Simulation summary

formula; system; theory; remark; segregation energy from the same defect in bulk CoSi (negative if bound) [eV]
diffusion of the Co vacancy along the coincidence interface of B20 CoSi(001) with TiN(001); domain-matched at 4:9 surface unit cells, 0° twist, TiN carrying strains of -2.4% and -2.4%; r2SCAN; "this method missed its lab check; an idealized interface; the host has moments that may be an artifact; not relaxed in its magnetic state; the interface was relaxed in a higher electronic state"; -0.15
diffusion of the Si self-interstitial along the coincidence interface of B20 CoSi(001) with two sheets of graphene; graphene strained by 0.8% and -3% to fit a 4:15 surface-cell match at 15° rotation; r²SCAN+rVV10; "the same calculation in r2SCAN missed its lab check; an idealized interface; the defect's lowest form includes an antisite, and might come apart; the host has moments that may be an artifact; not relaxed in its magnetic state; the interface was relaxed in a higher electronic state"; -4.94
diffusion of the Si self-interstitial along the coincidence interface of B20 CoSi(001) with Ta-terminated WC-type TaN(0001); domain-matched at 8:21 surface unit cells, 0° twist, TaN carrying strains of -0.5% and -1.5%; PBEsol; "the same calculation in r2SCAN missed its lab check; an idealized interface; not relaxed in its magnetic state; the defect's lowest form includes an antisite, and might come apart; the interface was relaxed in a higher electronic state"; -4.44
diffusion of the Co vacancy along the coincidence interface of B20 CoSi(001) with bcc Ta(110); commensurate 6:15 supercell, rotated 1°, with Ta strained 2.7%/-3.2%; RPBE; "the same calculation in r2SCAN missed its lab check; an idealized interface; not relaxed in its magnetic state; the interface was relaxed in a higher electronic state"; -0.68